Calculated properties

| Formula | Space group | Theory | Equilibrium volume V_0 from ML force field relaxation only (no DFT relaxation) [Å³/atom] | E_f (MLIP energy and geometry, not DFT-relaxed) [eV atom⁻¹] | Energy relative to competing phases from a machine-learning potential, on a geometry optimized with the potential but not with DFT [meV/atom] |
|---|---|---|---|---|---|
| Cs3HfTe3I | P63 | a learned potential, on a structure that the potential relaxed and DFT didn't | 43.70 | -1.339 | 12 |